Simulation summary

amorphous InGaZnO4, Zn atom (bonded to 4 O at 1.94 to 2.07 Å), defect-free, quenched sample 8 by HSE06 on r2SCAN geometries (remark: such values missed their lab check; a learned potential made the glass) → ⁶⁷Zn NMR quadrupolar coupling parameter C_Q 25.1 MHz
amorphous In-Ga-Zn oxide (In:Ga:Zn = 1:1:4), Zn atom (bonded to 4 O and 1 H; to 4 O without the defect; 1.70 Å from the defect) at an O vacancy holding one H (charge -1; as H on metal; the missing O was bonded to 4 Zn; nearest metals Zn at 1.5 Å, Zn at 1.7 Å, In at 2.1 Å, Zn at 2.7 Å and Zn at 3.3 Å) by LAK on r2SCAN geometries (remark: such values missed their lab check; a learned potential made the glass; it may ionize in a larger cell; metals trap two of the electrons, and in HSE06 such forms are almost never as stable as charge +1) → ⁶⁷Zn NMR quadrupolar coupling parameter C_Q 8.7 MHz
amorphous In-Ga-Zn oxide (In:Ga:Zn = 2:1:1), Zn atom (bonded to 4 O; 2.53 Å from the defect) at interstitial H (charge -1; as a hydroxyl; nearest metals In at 2.5 Å, Zn at 2.5 Å, In at 2.6 Å, In at 2.6 Å and Zn at 2.7 Å) by HSE06 on r2SCAN geometries (remark: such values missed their lab check; a learned potential made the glass; metals trap two of the electrons, and in HSE06 such forms are almost never as stable as charge +1) → ⁶⁷Zn NMR quadrupolar coupling parameter C_Q 22.5 MHz
amorphous mixed oxide of indium, gallium and zinc in the atomic proportions 2:3:1, Zn atom (bonded to 4 O at 1.96 to 1.99 Å), defect-free, quenched sample 2 by HSE06 on r2SCAN geometries (remark: such values missed their lab check; a learned potential made the glass) → ⁶⁷Zn NMR quadrupolar coupling parameter C_Q -20.2 MHz
amorphous mixed oxide of indium, gallium and zinc in the atomic proportions 1:3:6, Zn atom (bonded to 4 O; 3.30 Å from the defect) at an O vacancy (charge +2; the missing O was bonded to 1 Ga and 2 Zn; nearest metals Ga at 1.8 Å, Zn at 2.6 Å, Zn at 3.0 Å, Zn at 3.3 Å and Zn at 3.5 Å) by DFT-r2SCAN (remark: such values missed their lab check; a learned potential made the glass; includes a lasting rearrangement of the glass) → ⁶⁷Zn NMR quadrupolar coupling parameter C_Q 18.9 MHz, η (EFG) 0.13
a-InZnO (In:Zn = 1:3), Zn atom (bonded to 3 O; to 4 O without the defect; 1.81 Å from the defect) at an O vacancy (charge 0; the missing O was bonded to 1 In and 3 Zn; nearest metals Zn at 1.6 Å, Zn at 1.8 Å, In at 1.9 Å, Zn at 3.1 Å and Zn at 3.2 Å) by LAK on r2SCAN geometries (remark: such values missed their lab check; a learned potential made the glass; it may ionize in a larger cell) → ⁶⁷Zn NMR quadrupolar coupling parameter C_Q -18.2 MHz
amorphous mixed oxide of indium, gallium and zinc in the atomic proportions 4:2:3, Zn atom (bonded to 4 O at 1.92 to 2.18 Å), defect-free, quenched sample 1 by r2SCAN with semicore states (remark: such values missed their lab check; a learned potential made the glass) → ⁶⁷Zn NMR quadrupolar coupling parameter C_Q -26.3 MHz
a-InZnO (In:Zn = 1:5), Zn atom (bonded to 4 O at 1.89 to 2.04 Å), defect-free, quenched sample 2 by DFT-r2SCAN (remark: such values missed their lab check; a learned potential made the glass) → ⁶⁷Zn NMR quadrupolar coupling parameter C_Q -20.2 MHz, η (EFG) 0.85
amorphous mixed oxide of indium, gallium and zinc in the atomic proportions 5:1:6, Zn atom (neighbours O at 1.87, 2.01, 2.03 and 2.12 Å; nearest metal Zn at 2.83 Å; 2.14 Å from the defect) at an O vacancy (charge +2; the missing O was bonded to 2 In and 1 Zn; nearest metals Zn at 2.1 Å, In at 2.4 Å, In at 2.4 Å, Zn at 3.0 Å and In at 3.3 Å) by HSE06 on r2SCAN geometries (remark: such values missed their lab check; a learned potential made the glass; includes a lasting rearrangement of the glass) → ⁶⁷Zn NMR quadrupolar coupling parameter C_Q 33.3 MHz, η (EFG) 0.64
a-InZnO (In:Zn = 1:2), Zn atom (neighbours O at 1.94, 1.95 and 1.96 Å; H at 1.78 Å; nearest metal Zn at 3.12 Å; 1.78 Å from the defect) at an O vacancy holding two H (charge 0; as two H on metals; the missing O was bonded to 4 In; nearest metals In at 2.3 Å, In at 2.6 Å, In at 2.6 Å, In at 2.8 Å and Zn at 3.0 Å) by HSE06 on r2SCAN geometries (remark: such values missed their lab check; a learned potential made the glass) → ⁶⁷Zn NMR quadrupolar coupling parameter C_Q 23.7 MHz, η (EFG) 0.48
amorphous mixed oxide of indium, gallium and zinc in the atomic proportions 1:2:1, Zn atom (bonded to 3 O and 1 H; to 4 O without the defect; 1.71 Å from the defect) at an O vacancy holding one H (charge +1; as H on metal; the missing O was bonded to 1 Ga and 3 Zn; nearest metals Zn at 1.7 Å, Zn at 1.9 Å, Zn at 2.1 Å, Ga at 2.7 Å and In at 3.5 Å) by DFT-r2SCAN (remark: such values missed their lab check; a learned potential made the glass) → ⁶⁷Zn NMR quadrupolar coupling parameter C_Q 23.7 MHz, η (EFG) 0.58
amorphous mixed oxide of indium, gallium and zinc in the atomic proportions 3:1:2, Zn atom (bonded to 5 O at 1.95 to 2.12 Å), defect-free, quenched sample 4 by LAK on r2SCAN geometries (remark: such values missed their lab check; a learned potential made the glass) → ⁶⁷Zn NMR quadrupolar coupling parameter C_Q -19.4 MHz
amorphous mixed oxide of indium, gallium and zinc in the atomic proportions 1:3:2, Zn atom (bonded to 4 O; 3.59 Å from the defect) at an O vacancy holding one H (charge -1; as H on metal; the missing O was bonded to 3 Ga; nearest metals Ga at 1.6 Å, Ga at 1.8 Å, Ga at 2.1 Å, Ga at 3.4 Å and Ga at 3.6 Å) by LAK on r2SCAN geometries (remark: such values missed their lab check; a learned potential made the glass; metals trap two of the electrons, and in HSE06 such forms are almost never as stable as charge +1; the sign means little, as η is near 1) → ⁶⁷Zn NMR quadrupolar coupling parameter C_Q -26.7 MHz